{"compound": "KVOBr3Cl", "space_group": "P1", "system": "+1.5% biaxial strain in the (001) plane, other dimensions held", "method": "DFT (r2SCAN)", "calculated bandgap [eV]": 1.01}
{"compound": "ZnZrO3", "space_group": "R-3", "method": "DSH", "calculated bandgap [eV]": 6.71}
{"compound": "MgZnO2", "space_group": "R3m, rhombohedral", "system": "uniaxially strained by -1.5% along [11-20]", "method": "SCAN", "calculated bandgap [eV]": 2.12, "experiment": "Mg0.5Zn0.5O (alloy): band gap 4.5 eV (film, metastable solid solution)"}
{"compound": "Al4RhNi", "space_group": "I422, tetragonal", "method": "hybrid DFT (HSE06)", "calculated bandgap [eV]": 0.00}
{"compound": "Ta3NbSe8", "space_group": "R3m, rhombohedral", "method": "HSE06+D3(BJ)", "calculated bandgap [eV]": 0.00}
{"compound": "MoTaNbC3", "space_group": "P4mm, tetragonal", "method": "DFT (r2SCAN)", "calculated bandgap [eV]": 0.00}
{"compound": "Mg4Cu2SnGe", "space_group": "P-6m2, hexagonal", "method": "hybrid DFT (HSE06)", "calculated bandgap [eV]": 0.00}
{"compound": "ZnCd4SSe4", "space_group": "Imm2, orthorhombic", "method": "hybrid DFT (HSE06)", "calculated bandgap [eV]": 1.62}
{"compound": "CsBrF6", "space_group": "R-3m, rhombohedral", "system": "under biaxial strain of +1.5% in the (11-20) plane", "method": "hybrid DFT (HSE06)", "calculated bandgap [eV]": 5.28}
{"compound": "Ga4Se3S5", "space_group": "P1, triclinic", "method": "DFT (LDA)", "calculated bandgap [eV]": 0.84}
{"compound": "Sn4Se3Te", "space_group": "Cmmm, orthorhombic", "system": "lattice fixed to that of Pb4Se3Te", "method": "TASK", "calculated bandgap [eV]": 0.22}
{"compound": "Zr2TaSe4Te2", "space_group": "P3m1, trigonal", "method": "r²SCAN+D3(BJ)", "calculated bandgap [eV]": 0.00}